[r2SCAN with spin–orbit coupling] K5ClF4 (R-3m): energy separation of the spin-split valence bands = 0.00 meV, valence-band spin-splitting coefficient α = 0.00 eV Å, spin splitting ΔCB = 0.00 meV, coefficient α of the linear-in-k spin splitting in the conduction band = 0.00 eV Å
[r2SCAN with spin–orbit coupling] Tl2RbF3 (Pmc21, No. 26): energy separation of the spin-split valence bands = 1 meV, spin splitting ΔCB = 0.00 meV
[r2SCAN with spin–orbit coupling] TiIn2O3 (Pnma, No. 62): energy separation of the spin-split valence bands = 0.00 meV, valence-band spin-splitting coefficient α = 0.00 eV Å, spin splitting ΔCB = 0.00 meV, coefficient α of the linear-in-k spin splitting in the conduction band = 0.00 eV Å
[r2SCAN with spin–orbit coupling] TlSn2Br5 (I4/mcm): energy separation of the spin-split valence bands = 0.00 meV, valence-band spin-splitting coefficient α = 0.00 eV Å, spin splitting ΔCB = 0.00 meV, coefficient α of the linear-in-k spin splitting in the conduction band = 0.00 eV Å
[r2SCAN with spin–orbit coupling] ordered Ba0.25Ca0.75F2 (Pm-3m, No. 221): energy separation of the spin-split valence bands = 0.00 meV, valence-band spin-splitting coefficient α = 0.00 eV Å, spin splitting ΔCB = 0.00 meV, coefficient α of the linear-in-k spin splitting in the conduction band = 0.00 eV Å
[r2SCAN with spin–orbit coupling] RbCsSiTe2S (C2/m, No. 12): energy separation of the spin-split valence bands = 0.00 meV, valence-band spin-splitting coefficient α = 0.00 eV Å, spin splitting ΔCB = 0.00 meV, coefficient α of the linear-in-k spin splitting in the conduction band = 0.00 eV Å
[r2SCAN with spin–orbit coupling] Cu3Na2CsP2 (R-3m, No. 166): energy separation of the spin-split valence bands = 0.00 meV, valence-band spin-splitting coefficient α = 0.00 eV Å, spin splitting ΔCB = 0.00 meV, coefficient α of the linear-in-k spin splitting in the conduction band = 0.00 eV Å
[r2SCAN with spin–orbit coupling] AuAgRb4P2 (C2/m, No. 12): energy separation of the spin-split valence bands = 0.00 meV, valence-band spin-splitting coefficient α = 0.00 eV Å, spin splitting ΔCB = 0.00 meV, coefficient α of the linear-in-k spin splitting in the conduction band = 0.00 eV Å
[r2SCAN with spin–orbit coupling] ordered Hg0.5Zn0.5O (Pna21, No. 33): energy separation of the spin-split valence bands = 0.00 meV, spin splitting ΔCB = 0.00 meV
[r2SCAN with spin–orbit coupling] Al2BaP2 (P21/m, No. 11): energy separation of the spin-split valence bands = 0.00 meV, valence-band spin-splitting coefficient α = 0.00 eV Å, spin splitting ΔCB = 0.00 meV, coefficient α of the linear-in-k spin splitting in the conduction band = 0.00 eV Å
[r2SCAN with spin–orbit coupling] NaCaSiO4H (P21, No. 4): energy separation of the spin-split valence bands = 1 meV, spin splitting ΔCB = 0.00 meV
[r2SCAN with spin–orbit coupling] Rb2SiAs2 (Ibam): energy separation of the spin-split valence bands = 0.00 meV, valence-band spin-splitting coefficient α = 0.00 eV Å, spin splitting ΔCB = 0.00 meV, coefficient α of the linear-in-k spin splitting in the conduction band = 0.00 eV Å
[r2SCAN with spin–orbit coupling] PbSr2F6 (Immm, No. 71): energy separation of the spin-split valence bands = 0.00 meV, valence-band spin-splitting coefficient α = 0.00 eV Å, spin splitting ΔCB = 0.00 meV, coefficient α of the linear-in-k spin splitting in the conduction band = 0.00 eV Å
[r2SCAN with spin–orbit coupling] InBa3P3 (Cmce, No. 64): energy separation of the spin-split valence bands = 0.00 meV, valence-band spin-splitting coefficient α = 0.00 eV Å, spin splitting ΔCB = 0.00 meV, coefficient α of the linear-in-k spin splitting in the conduction band = 0.00 eV Å
[r2SCAN with spin–orbit coupling] NiMgYbH4 (P213, No. 198): energy separation of the spin-split valence bands = 6 meV, spin splitting ΔCB = 10 meV
[r2SCAN with spin–orbit coupling] Cd3Cs2Br8 (C2/m, No. 12): energy separation of the spin-split valence bands = 0.00 meV, valence-band spin-splitting coefficient α = 0.00 eV Å, spin splitting ΔCB = 0.00 meV, coefficient α of the linear-in-k spin splitting in the conduction band = 0.00 eV Å
[r2SCAN with spin–orbit coupling] ordered Cs0.5Rb0.5BH4 (R-3m, No. 166): energy separation of the spin-split valence bands = 0.00 meV, valence-band spin-splitting coefficient α = 0.00 eV Å, spin splitting ΔCB = 0.00 meV, coefficient α of the linear-in-k spin splitting in the conduction band = 0.00 eV Å
[r2SCAN with spin–orbit coupling] LiAgS (Fddd): energy separation of the spin-split valence bands = 0.00 meV, valence-band spin-splitting coefficient α = 0.00 eV Å, spin splitting ΔCB = 0.00 meV, coefficient α of the linear-in-k spin splitting in the conduction band = 0.00 eV Å
[r2SCAN with spin–orbit coupling] GaBeKCl4 (P21/m, No. 11): energy separation of the spin-split valence bands = 0.00 meV, valence-band spin-splitting coefficient α = 0.00 eV Å, spin splitting ΔCB = 0.00 meV, coefficient α of the linear-in-k spin splitting in the conduction band = 0.00 eV Å
[r2SCAN with spin–orbit coupling] C28H26N4O4 (P-1, No. 2): energy separation of the spin-split valence bands = 0.00 meV, valence-band spin-splitting coefficient α = 0.00 eV Å, spin splitting ΔCB = 0.00 meV, coefficient α of the linear-in-k spin splitting in the conduction band = 0.00 eV Å
[r2SCAN with spin–orbit coupling] S (C2, No. 5): energy separation of the spin-split valence bands = 0.00 meV, spin splitting ΔCB = 0.00 meV
[r2SCAN with spin–orbit coupling] C10H14O3 (P21, No. 4): energy separation of the spin-split valence bands = 0.00 meV, spin splitting ΔCB = 0.00 meV
[r2SCAN with spin–orbit coupling] GaIn2F5 (P4/mmm, No. 123): energy separation of the spin-split valence bands = 0.00 meV, valence-band spin-splitting coefficient α = 0.00 eV Å, spin splitting ΔCB = 0.00 meV, coefficient α of the linear-in-k spin splitting in the conduction band = 0.00 eV Å
[r2SCAN with spin–orbit coupling] C10H10Cl2N2O2 (P21, No. 4): energy separation of the spin-split valence bands = 0.00 meV, spin splitting ΔCB = 0.00 meV